Computed values

BLYP run on Cd4SeTe3 (space group Pc), Bi substituting for Te (site 2 of 3), 1 in 12 (remark: doubtful: it includes the strain energy of another functional's geometry) finished: ΔE_sub = 1.72 eV
SevenNet-l3i5 (machine-learned potential) run on ZrNb2MoS8 (space group P3m1), Bi substituting for Nb (site 1 of 2), 1 in 6 (remark: doubtful: it includes the strain energy of another functional's geometry) finished: ΔE_sub = 3.94 eV
r2SCAN meta-GGA run on Hf2PdZnGe2 (space group Pmc2_1, orthorhombic), Au on the Zn site (Au_{Zn}), 1 in 4 finished: ΔE_sub = -0.23 eV
r2SCAN+D3(BJ)-ATM run on double perovskite Sr2CaWO6 (space group P2_1/c, monoclinic), S on the O site (S_{O}) (site 1 of 3), 1 in 24 finished: ΔE_sub = 3.61 eV
r2SCAN+SOC run on Zr5Ge4 (space group P6_3/mcm, hexagonal), Mo on the Zr site (Mo_{Zr}) (8-fold site), 1 in 20 (remark: doubtful) finished: ΔE_sub = 1.04 eV
r2SCAN+D3(BJ)+SOC run on MgHg3SeTe3 (space group R3m, rhombohedral), S on the Te site (S_{Te}) (next to 1 Hg and 3 Mg), 1 in 12 finished: ΔE_sub = -0.86 eV
r2SCAN meta-GGA run on CdZn4O5 (space group I-4m2, tetragonal), Hg on the Zn site (Hg_{Zn}) (site 1 of 2), 1 in 20 finished: ΔE_sub = 2.98 eV
HSE06 hybrid DFT run on rhombohedral LaAlO3, Mo on the Al site (Mo_{Al}), 1 in 8 (remark: doubtful: it includes the strain energy of another functional's geometry) finished: ΔE_sub = 4.59 eV